Pd₈Si (palladium silicide) in I4/mmm, No. 139; r2SCAN; unscreened Drude plasma frequency ħω_p 5.60 eV; smallest principal value of unscreened ħω_p 5.35 eV; LSPR quality factor −ε′/ε″ (λ = 633 nm) 0.66; α_s (opaque sample) 28 %; VLT (10 nm film) 24 %; width of the hyperbolic frequency range 0.00 eV
Cl₂F₄Rb₂Ti in C2/m, No. 12; r2SCAN; E above hull 29 meV/atom; atomization energy per atom 4.40 eV/atom; D_calc 3.19 g/cm³
La5Se5S2 in C2/m; r2SCAN+rVV10; C11 99.9 GPa; C12 51.2 GPa; C13 49.6 GPa; C22 113 GPa; C23 40.3 GPa; C33 96.0 GPa
LaNi₂Ge₂ (lanthanum nickel germanide) in P4/nmm, No. 129; r2SCAN; electron occupation of the 4s subshell per germanium atom 1.4; DOS-weighted average of E − E_F over occupied Ge 4s states -8.86 eV; electron occupation of the 4p subshell per germanium atom 3.0; DOS-weighted average of E − E_F over occupied Ge 4p states -3.17 eV
C₄N₅Rb in P2₁/c, No. 14; r2SCAN; C46 0.6 GPa
Re₃As₇ (rhenium arsenide) in Im-3m, No. 229; r2SCAN; absorption cross section per unit volume of a small sphere in water from 400 to 700 nm 4.7 μm²/μm³; absorption cross section per unit volume of a small sphere in water from 700 to 1350 nm 1.2 μm²/μm³
ordered Sr₀.₅Ca₀.₅I₂ in P2/m, No. 10; r2SCAN+rVV10; intralayer electron effective mass 0.59 m0; density-of-states mass of conduction electrons 0.83 m0; effective conduction band density of states (300 K) 1.9e+19 cm⁻³; ΔE to next CB 0.10 eV; effective mass of a hole (m*_h) 0.96 m0; hole eff. mass (in-plane) 1.9 m0
Rb₂CuVSe₄ (rubidium copper vanadium selenide) in Fddd, No. 70; r2SCAN+rVV10; E(VB) − E(VB−1) 0.00 eV